First-principles data

r²SCAN+SOC run on ordered In0.75Al0.25As0.25Sb0.75 (No. 156), on the lattice of Ga3AlAsSb3 finished: density of electronic states g(E) within roughly 0.2 eV on either side of the Fermi level = 0.012 states/eV per atom
SevenNet-l3i5 (machine-learned potential) run on PtCo2Ti (No. 123) (remark: without LO-TO splitting) finished: highest Γ-point phonon frequency = 234 cm^-1
DFT-HSE06 run on VHfSi2O7 (No. 5) finished: average volume per atom = 12 Å^3/atom
BEEF-vdW run on ZrGe2 (No. 11) finished: density of electronic states g(E) within roughly 0.4 eV on either side of the Fermi level = 0.301 states/eV per atom